Calculated properties

Calculations on initially bare a-InGaZnO4 with 6.0 HBr adsorbed per nm² (1.16 nm² surface cell) with r2SCAN+rVV10 (remark: a rebuilt layer, which a real surface needn't reach; from a provisional projection; one patch of a glass that a learned potential made) yield a mean ICOHP of the intact back bonds to Ga, In, Zn after the modification (surface O bonded to 1 H of the added atoms) of -3.78 eV.